First-principles data

When a (111) film of Rh (about 11 Å thick, with Pt for the outermost Rh) is calculated with LDA, the N(E) within ~0.2 eV of EF is 1.245 states/eV per atom.
We ran PBE on the (100) surface of Ca2Pd2Ge [Fdd2] (7.4 Å film) and found that its N(E) within ~0.2 eV of EF is 0.651 states/eV per atom.
We ran r2SCAN+rVV10 on a SrAu2(11-20) slab [P6/mmm] (9.6 Å slab) and found that its N(E) within ~0.2 eV of EF is 0.307 states/eV per atom.
When Pd2GeSi [Pmn2_1] is calculated with PBEsol, the N(E) within ~0.2 eV of EF is 0.266 states/eV per atom.
When a Ti4CN3(010) slab [C2/m] (4.5 Å slab) is calculated with r²SCAN (remark: doubtful), the N(E) within ~0.2 eV of EF is 0.365 states/eV per atom.
We ran r²SCAN on the (110) surface of TiTaC2 [P4/mmm] (8.8 Å film) and found that its N(E) within ~0.2 eV of EF is 0.238 states/eV per atom.
When a MnFeGaAs(001) slab [P2_1] (14.1 Å slab) is calculated with PBEsol, the N(E) within ~0.2 eV of EF is 0.791 states/eV per atom, the spin polarization P close to the Fermi level is -30.87 % and the maximum local spin moment is 2.630 μB.
We ran r2SCAN+rVV10 on Pb3Si5 [R3m] and found that its N(E) within ~0.2 eV of EF is 0.077 states/eV per atom.
We ran WC on the (0001) surface of ScCd3 [P63/mmc] (9.6 Å film) (remark: doubtful) and found that its N(E) within ~0.2 eV of EF is 0.697 states/eV per atom.
When a B2 iron monoaluminide(110) slab (10.1 Å slab) is calculated with PW91, the N(E) within ~0.2 eV of EF is 0.981 states/eV per atom, the spin polarization P close to the Fermi level is -53.85 % and the maximum local spin moment is 1.835 μB.
We ran BLYP on Ta2NbC3 [P-3m1] and found that its N(E) within ~0.2 eV of EF is 0.310 states/eV per atom.
When a PtCu3(010) slab [C2/m] (4.1 Å slab) is calculated with PBEsol, the N(E) within ~0.2 eV of EF is 0.488 states/eV per atom.
We ran rev-vdW-DF2 on a nanosheet of HfSnSe4 [P2/m] (layer number N = 1) and found that its N(E) within ~0.2 eV of EF is 0.224 states/eV per atom.
When a film with its surfaces parallel to the (10-10) planes of PdAuSn2 (≈15-Å-thick layer) is calculated with PBEsol, the N(E) within ~0.2 eV of EF is 0.456 states/eV per atom.
We ran r²SCAN on the (010) surface of HfNb2TiC4 [C2/m] (7.9 Å film) and found that its N(E) within ~0.2 eV of EF is 0.300 states/eV per atom.
We ran PBEsol on a CoNiB(110) slab [Fmmm] (5.3 Å slab) and found that its N(E) within ~0.2 eV of EF is 1.045 states/eV per atom, its spin polarization P close to the Fermi level is -42.51 % and its maximum local spin moment is 1.042 μB.
We ran PBEsol on a film with its surfaces parallel to the (001) planes of MnO (manganese(II) oxide) (≈11 Å thick, Mn → Co substitution at the outermost Mn sites) and found that its N(E) within ~0.2 eV of EF is 0.721 states/eV per atom, its spin polarization P close to the Fermi level is -29.58 % and its maximum local spin moment is 4.163 μB.
We ran PBEsol on a LuLa(11-20) slab [P-6m2] (10.6 Å slab) and found that its N(E) within ~0.2 eV of EF is 1.706 states/eV per atom.
When a WMoSi4(110) slab [Cmme] (3.9 Å slab) is calculated with PBE, the N(E) within ~0.2 eV of EF is 0.620 states/eV per atom.
We ran optB88-vdW on an IrPt3(110) slab [P4/mmm] (4.0 Å slab) and found that its N(E) within ~0.2 eV of EF is 1.390 states/eV per atom.
We ran PBE on FeNiB2 [P2_1/m] and found that its N(E) within ~0.2 eV of EF is 0.387 states/eV per atom.
When TiSnSe2Te2 [Pm] is calculated with r2SCAN+D3(BJ) (remark: doubtful), the N(E) within ~0.2 eV of EF is 0.251 states/eV per atom.
We ran WC on a face-centered cubic platinum(001) slab (9.9 Å slab) and found that its N(E) within ~0.2 eV of EF is 1.873 states/eV per atom.
We ran PBEsol on a TiSi2-type titanium digermanide(001) slab (8.7 Å slab) and found that its N(E) within ~0.2 eV of EF is 0.929 states/eV per atom.
We ran RPBE on the (100) surface of IrGa3 [P42/mnm] (16.2 Å film) and found that its N(E) within ~0.2 eV of EF is 0.317 states/eV per atom.
We ran vdW-DF-C09 on a C40 niobium disilicide(0001) slab [P6_422] (4.4 Å slab) and found that its N(E) within ~0.2 eV of EF is 0.601 states/eV per atom.
We ran PBEsol on Hf2Au [I4/mmm] and found that its N(E) within ~0.2 eV of EF is 0.363 states/eV per atom and its Fermi velocity averaged over the Fermi surface is 4.939 10⁵ m/s.
When a RuPt(11-20) slab [P-6m2] (9.6 Å slab) is calculated with LDA, the N(E) within ~0.2 eV of EF is 1.534 states/eV per atom.
When Li2AgSn [F-43m] is calculated with PBEsol, the N(E) within ~0.2 eV of EF is 0.275 states/eV per atom and the Fermi velocity averaged over the Fermi surface is 9.827 10⁵ m/s.
When TiNbO4 [Cmmm] is calculated with PBEsol, the N(E) within ~0.2 eV of EF is 0.596 states/eV per atom.
When a CsRb(100) slab [P4/mmm] (17.4 Å slab) is calculated with PBE (remark: doubtful), the N(E) within ~0.2 eV of EF is 1.107 states/eV per atom.
When Mn2PtNi [Pmmm] is calculated with LDA (remark: doubtful), the N(E) within ~0.2 eV of EF is 1.335 states/eV per atom, the Fermi velocity averaged over the Fermi surface is 2.159 10⁵ m/s, the G_Hill is 157.9 GPa, the Young's modulus (Voigt–Reuss–Hill average) is 400.2 GPa, the Poisson's ratio (Hill) is 0.267 and the polycrystalline longitudinal sound velocity is 6.126 km/s.